Compound  Space group  Case  Method  Remark  Result
orthorhombic Al₂Cu₃Y  Cmcm  Lu at the Y position, 1 in 4  PBEsol  -  energy of substitution 0.20 eV
LaCu2SnSb  Cmme  Zn substituting for Cu (5-fold site), 1 in 12  r2SCAN  -  cell parameter a 6.409 angstrom; unit-cell edge length b 6.341 angstrom; cell length c 10.69 angstrom; ⟨d⟩ from the doped site to its 5 NNs 2.699 angstrom; volume change per atom 0.966 %
Ti3SiC  -  (001) film, about 12 Å thick (on the ordered crystal's own axes), with Hf for the outermost Ti  HSE06  -  calculated band gap Eg 0.00 eV
MgBiS2Br  C2/m  -  PBEsol  -  Debye temperature (elastic) 253.1 K
tetragonal InRh₃  I4/mmm  Ge at the In position, 1 in 8  HSE06  doubtful: it includes the strain energy of another functional's geometry  energy of substitution -0.34 eV
Ca2CoIn8  P4/mmm  neutral Ca vacancy, 33-atom cell  r2SCAN  -  near-Fermi-level density of states (DOS, window half-width ≈ 0.4 eV) 0.456 states/eV per atom
YVO4  I41/amd  Al substituting for V, 1 in 6  r2SCAN  doubtful  energy of substitution 4.88 eV
monoclinic RhFeS₄  P2₁/c  (010)-oriented surface, 11.0 Å film  HSE06  doubtful: this k-mesh is coarse for a metal  E_vac − E_VBM 5.50 eV
orthorhombic Cu₂SiSe₃  Cmc2₁  (100)-oriented surface, 11.5 Å film  HSE06  -  mean nearest-neighbour distance 2.302 angstrom; vertical distance between the film's topmost and bottommost nuclei 9.724 angstrom; smallest interatomic separation 2.226 angstrom
trigonal RuCrMo₂N₄  P3m1  (11-20)-oriented surface, 5.6 Å film  r2SCAN  -  surface energy per unit area 2.12 J/m^2
MgAg2GaF7  Imma  O substituting for F (next to 1 Ga), 1 in 28  r2SCAN  -  energy of substitution 2.60 eV
monoclinic Gd₃SbO₃  C2/m  -  r2SCAN  not the ground state  near-Fermi-level density of states (DOS, window half-width ≈ 0.4 eV) 0.051 states/eV per atom; spin polarisation of the electronic states near the Fermi level 19.59 %; largest atomic spin magnetic moment 6.918 μ_B